DFT results

crystal  space group  case  method  remark  result
ZnCo2Si  -  (110) thin film, approximately 11 Å thick, indexed in the ordered unit cell, with Fe on the outermost Co sites  PBEsol  -  density of states within about 0.2 eV of the Fermi energy 0.891 states/eV per atom; near-E_F spin polarization -42.71 %; largest on-site spin moment 1.704 μB
tetragonal CuSrAsF (101) surface  P4/nmm  11.0 Å thick film  HSE06  -  density of states within about 0.2 eV of the Fermi energy 0.250 states/eV per atom
hexagonal AlNbTiN  P-6m2  -  r²SCAN+SOC  -  density of states within about 0.2 eV of the Fermi energy 0.426 states/eV per atom
tetragonal Zn4Ca5Sr (110) surface  P4/mmm  10.4 Å thick film  r²SCAN+rVV10  doubtful  density of states within about 0.2 eV of the Fermi energy 0.913 states/eV per atom
tetragonal Ru5WSc4 (110) surface  P4/mmm  6.6 Å thick film  HISS  doubtful  density of states within about 0.2 eV of the Fermi energy 0.609 states/eV per atom
rhombohedral FeLaSi2 (11-20) surface  R-3m  7.8 Å thick film  PBEsol  doubtful  density of states within about 0.2 eV of the Fermi energy 0.851 states/eV per atom; near-E_F spin polarization -2.34 %; largest on-site spin moment 1.923 μB
rhombohedral Y4N3 (11-20) surface  R-3m  3.5 Å thick film  HSE06  -  density of states within about 0.2 eV of the Fermi energy 0.478 states/eV per atom
monoclinic Y5S6 (010) surface  C2/m  5.8 Å thick film  PBEsol  doubtful: the average over energy may be far from the value at the Fermi level itself, and can even change the other way  density of states within about 0.2 eV of the Fermi energy 0.401 states/eV per atom
tetragonal InZn2La2  P4/mbm  -  r²SCAN+SOC  -  density of states within about 0.2 eV of the Fermi energy 0.858 states/eV per atom
tetragonal FeTa5 (101) surface  P4/mmm  6.0 Å thick film  r2SCAN  -  density of states within about 0.2 eV of the Fermi energy 0.956 states/eV per atom; near-E_F spin polarization -8.21 %; largest on-site spin moment 2.295 μB
cubic GaIn8Pt3 (111) surface  Pm-3m  3.7 Å thick film  HSE06  doubtful  density of states within about 0.2 eV of the Fermi energy 0.452 states/eV per atom
Y2Pd2Ga  P4/mbm  -  r2SCAN  doubtful  density of states within about 0.2 eV of the Fermi energy 0.456 states/eV per atom